Simulation summary

Task: estimate the DD-RSH-CAM result for a vanadium-on-Al substitution in ScAl$_{7}$N$_{8}$ (space group Cm) (an ordered alloy, on the 2a site with 4 N neighbours at a mean 1.91 Å).
Answer: closest vanadium–nitrogen distance, charge state -1 2.03 Å, off-center displacement of V (charge state -1) 0.11 Å, closest vanadium–nitrogen distance, charge state -2 2.12 Å and off-center displacement of V (charge state -2) 0.14 Å